DFT results

[DD-PBE0 + transition-state theory with r2SCAN prefactors] O vacancy in low-density a-InGaZnO4 (density 4.75 g/cm³), 168-atom sample no. 1 (remark: a learned potential made the glass; not checked against measurements): log10 of the defect's diffusivity in cm²/s (at 100 °C, Fermi level at the conduction band minimum, with trapping at charge 0) = -47.9, log10 of the defect's diffusivity in cm²/s (at 200 °C, Fermi level at the conduction band minimum, with trapping at charge 0) = -38.0, log10 of the defect's diffusivity in cm²/s (at 300 °C, Fermi level at the conduction band minimum, with trapping at charge 0) = -31.6, log10 of the defect's diffusivity in cm²/s (at 400 °C, Fermi level at the conduction band minimum, with trapping at charge 0) = -27.1
[HSE06 (relaxed in HSE06) + transition-state theory with r2SCAN prefactors] V_O in amorphous Ga-Zn-O (Ga:Zn = 1:1 at. ratio), 162-atom sample no. 1 (remark: a learned potential made the glass; not checked against measurements): log10 of the defect's diffusivity in cm²/s (at 100 °C, Fermi level at the conduction band minimum, with trapping at charge 0) = -28.2, log10 of the defect's diffusivity in cm²/s (at 200 °C, Fermi level at the conduction band minimum, with trapping at charge 0) = -22.2, log10 of the defect's diffusivity in cm²/s (at 300 °C, Fermi level at the conduction band minimum, with trapping at charge 0) = -18.2, log10 of the defect's diffusivity in cm²/s (at 400 °C, Fermi level at the conduction band minimum, with trapping at charge 0) = -15.5
[r2SCAN + transition-state theory] interstitial H in amorphous Ga-Zn oxide (Ga:Zn = 2:1), mean over samples (remark: a learned potential made the glass; the activation energy is too high, to judge by measurements): log10 of the defect's diffusivity in cm²/s (at 100 °C, Fermi level at the conduction band minimum, with trapping at charge -1) = -17.7, log10 of the defect's diffusivity in cm²/s (at 200 °C, Fermi level at the conduction band minimum, with trapping at charge -1) = -14.3, log10 of the defect's diffusivity in cm²/s (at 300 °C, Fermi level at the conduction band minimum, with trapping at charge -1) = -12.0, log10 of the defect's diffusivity in cm²/s (at 400 °C, Fermi level at the conduction band minimum, with trapping at charge -1) = -10.4
[HSE06 (relaxed in HSE06) + transition-state theory with r2SCAN prefactors] O vacancy in amorphous In–Ga–Zn–O with a cation ratio In:Ga:Zn of 3:1:2, 168-atom sample no. 7 (remark: a learned potential made the glass; not checked against measurements): log10 of the defect's diffusivity in cm²/s (charge +2, at 100 °C) = -23.6, log10 of the defect's diffusivity in cm²/s (charge +2, at 200 °C) = -18.9, log10 of the defect's diffusivity in cm²/s (charge +2, at 300 °C) = -15.8, log10 of the defect's diffusivity in cm²/s (charge +2, at 400 °C) = -13.7
[DD-PBE0 + transition-state theory with r2SCAN prefactors] a-In-Ga-Zn-O (In:Ga:Zn = 1:4:1) containing an H_i defect, 174-atom sample no. 2 (remark: a learned potential made the glass; the activation energy is too high, to judge by measurements): log10 of the defect's diffusivity in cm²/s (charge +1, at 100 °C) = -20.4, log10 of the defect's diffusivity in cm²/s (charge +1, at 200 °C) = -16.5, log10 of the defect's diffusivity in cm²/s (charge +1, at 300 °C) = -13.9, log10 of the defect's diffusivity in cm²/s (charge +1, at 400 °C) = -12.1
[HSE06 + transition-state theory with r2SCAN prefactors] an O vacancy in amorphous Ga-Zn oxide (Ga:Zn = 1:5), 150-atom sample no. 5 (remark: a learned potential made the glass; not checked against measurements): log10 of the defect's diffusivity in cm²/s (at 100 °C, Fermi level at the conduction band minimum, with trapping at charge 0) = -24.1, log10 of the defect's diffusivity in cm²/s (at 200 °C, Fermi level at the conduction band minimum, with trapping at charge 0) = -19.0, log10 of the defect's diffusivity in cm²/s (at 300 °C, Fermi level at the conduction band minimum, with trapping at charge 0) = -15.8, log10 of the defect's diffusivity in cm²/s (at 400 °C, Fermi level at the conduction band minimum, with trapping at charge 0) = -13.5
[r2SCAN + transition-state theory] interstitial H in amorphous In-Zn-O with an In/Zn atomic ratio of 2/1, 168-atom sample no. 8 (remark: a learned potential made the glass; the activation energy is too high, to judge by measurements; corrected for the glass's own relaxation): log10 of the defect's diffusivity in cm²/s (charge +1, at 100 °C) = -17.8, log10 of the defect's diffusivity in cm²/s (charge +1, at 200 °C) = -14.2, log10 of the defect's diffusivity in cm²/s (charge +1, at 300 °C) = -11.9, log10 of the defect's diffusivity in cm²/s (charge +1, at 400 °C) = -10.3
[HSE06 + transition-state theory with r2SCAN prefactors] interstitial H in amorphous In-Zn oxide (In:Zn = 5:1), 174-atom sample no. 2 (remark: a learned potential made the glass; the activation energy is too high, to judge by measurements): log10 of the defect's diffusivity in cm²/s (charge +1, at 100 °C) = -15.5, log10 of the defect's diffusivity in cm²/s (charge +1, at 200 °C) = -12.5, log10 of the defect's diffusivity in cm²/s (charge +1, at 300 °C) = -10.6, log10 of the defect's diffusivity in cm²/s (charge +1, at 400 °C) = -9.2
[r2SCAN + transition-state theory] interstitial H in non-crystalline In2O3, 180-atom sample no. 1 (remark: a learned potential made the glass; the activation energy is too high, to judge by measurements): log10 of the defect's diffusivity in cm²/s (charge +1, at 100 °C) = -17.1, log10 of the defect's diffusivity in cm²/s (charge +1, at 200 °C) = -14.0, log10 of the defect's diffusivity in cm²/s (charge +1, at 300 °C) = -11.9, log10 of the defect's diffusivity in cm²/s (charge +1, at 400 °C) = -10.5
[r2SCAN + transition-state theory] interstitial H in amorphous In-Ga-Zn oxide (In:Ga:Zn = 1:3:2), 168-atom sample no. 8 (remark: a learned potential made the glass; the activation energy is too high, to judge by measurements): log10 of the defect's diffusivity in cm²/s (charge +1, at 100 °C) = -17.0, log10 of the defect's diffusivity in cm²/s (charge +1, at 200 °C) = -13.7, log10 of the defect's diffusivity in cm²/s (charge +1, at 300 °C) = -11.6, log10 of the defect's diffusivity in cm²/s (charge +1, at 400 °C) = -10.1
[r2SCAN + transition-state theory] interstitial H in non-crystalline Ga2O3, 180-atom sample no. 3 (remark: a learned potential made the glass; the activation energy is too high, to judge by measurements): log10 of the defect's diffusivity in cm²/s (at 100 °C, Fermi level at the conduction band minimum, with trapping at charge -1) = -17.6, log10 of the defect's diffusivity in cm²/s (at 200 °C, Fermi level at the conduction band minimum, with trapping at charge -1) = -14.1, log10 of the defect's diffusivity in cm²/s (at 300 °C, Fermi level at the conduction band minimum, with trapping at charge -1) = -11.9, log10 of the defect's diffusivity in cm²/s (at 400 °C, Fermi level at the conduction band minimum, with trapping at charge -1) = -10.4
[HISS + transition-state theory with r2SCAN prefactors] an O vacancy in amorphous In-Zn oxide (In:Zn = 1:3), 153-atom sample no. 5 (remark: a learned potential made the glass; not checked against measurements): log10 of the defect's diffusivity in cm²/s (charge +2, at 100 °C) = -22.4, log10 of the defect's diffusivity in cm²/s (charge +2, at 200 °C) = -17.3, log10 of the defect's diffusivity in cm²/s (charge +2, at 300 °C) = -14.0, log10 of the defect's diffusivity in cm²/s (charge +2, at 400 °C) = -11.6
[HSE06 + transition-state theory with r2SCAN prefactors] interstitial H in amorphous Ga-Zn oxide (Ga:Zn = 1:2), 156-atom sample no. 6 (remark: a learned potential made the glass; the activation energy is too high, to judge by measurements; a lower path may be missing): log10 of the defect's diffusivity in cm²/s (charge +1, at 100 °C) = -17.1, log10 of the defect's diffusivity in cm²/s (charge +1, at 200 °C) = -13.6, log10 of the defect's diffusivity in cm²/s (charge +1, at 300 °C) = -11.3, log10 of the defect's diffusivity in cm²/s (charge +1, at 400 °C) = -9.7
[HISS + transition-state theory with r2SCAN prefactors] interstitial H in amorphous In-Ga-Zn oxide (In:Ga:Zn = 3:1:1), 168-atom sample no. 8 (remark: a learned potential made the glass; the activation energy is too high, to judge by measurements; the highest saddle's energy is only estimated): log10 of the defect's diffusivity in cm²/s (charge +1, at 100 °C) = -21.5, log10 of the defect's diffusivity in cm²/s (charge +1, at 200 °C) = -17.0, log10 of the defect's diffusivity in cm²/s (charge +1, at 300 °C) = -14.1, log10 of the defect's diffusivity in cm²/s (charge +1, at 400 °C) = -12.0
[HISS + transition-state theory with r2SCAN prefactors] interstitial H in amorphous In-Zn-O with an In/Zn atomic ratio of 1/1, mean over samples (remark: a learned potential made the glass; the activation energy is too high, to judge by measurements): log10 of the defect's diffusivity in cm²/s (charge +1, at 100 °C) = -18.1, log10 of the defect's diffusivity in cm²/s (charge +1, at 200 °C) = -14.5, log10 of the defect's diffusivity in cm²/s (charge +1, at 300 °C) = -12.2, log10 of the defect's diffusivity in cm²/s (charge +1, at 400 °C) = -10.6
[r2SCAN + transition-state theory] interstitial H in amorphous In-Ga-Zn oxide (In:Ga:Zn = 2:2:1), mean over samples (remark: a learned potential made the glass; the activation energy is too high, to judge by measurements): log10 of the defect's diffusivity in cm²/s (at 100 °C, Fermi level at the conduction band minimum, with trapping at charge -1) = -17.9, log10 of the defect's diffusivity in cm²/s (at 200 °C, Fermi level at the conduction band minimum, with trapping at charge -1) = -14.5, log10 of the defect's diffusivity in cm²/s (at 300 °C, Fermi level at the conduction band minimum, with trapping at charge -1) = -12.2, log10 of the defect's diffusivity in cm²/s (at 400 °C, Fermi level at the conduction band minimum, with trapping at charge -1) = -10.6